First-principles data

DFT (PBE) gives hexagonal TiMoSi [P-62m, hexagonal] a theoretical band gap of 0.00 eV.
DFT (PBEsol) gives a 2D form of ordered GaTe0.5Se0.5 a theoretical band gap of 1.26 eV.
PBE0@PBE gives tetragonal ordered Hf0.5Zr0.5O2 [P-4m2, tetragonal] ((110) biaxial strain, ε = -1.6%) a theoretical band gap of 6.88 eV.
HSE06@PBE gives cubic CsRbAl2Cl6 [F-43m, cubic] (at the lattice parameters of CsRbTl2Cl6) a theoretical band gap of 3.86 eV.